formula & symmetry & experiment & theory & frequency of the strongest IR mode [cm⁻¹] & integrated intensity of the strongest infrared absorption band [km/mol] & ΣI_IR [km/mol] & maximum polar LO phonon wavenumber [cm⁻¹] \\
\hline
AlN & F-43m & zone-centre LO phonon = 902 cm⁻¹ (zincblende) & DFT-r2SCAN & 664 & 2054 & 2054 & 911 \\